First-principles data

crystal	space group	case	functional	result
YRuO₄ (yttrium ruthenium oxide)	P2₁/c, monoclinic	-	r2SCAN, Reuss's bound at 300 K	Reuss bulk modulus KR at 300 K (r2SCAN) 161.3 GPa
CuIn2AsS2	I-4m2	temperature: 300	Boltzmann equation in the hybrid HSE06	mean phonon thermal conductivity at 300 K from Boltzmann transport with the HSE06 hybrid functional 6.51 W m-1 K-1; lattice thermal conductivity along the least conductive direction at 300 K (BTE, HSE06) 5.64 W m-1 K-1; HSE06 Boltzmann-transport lattice thermal conductivity anisotropy (highest/lowest direction) at 300 K 1.23; HSE06-BTE average phonon linewidth normalized by frequency at 300 K 2.88 %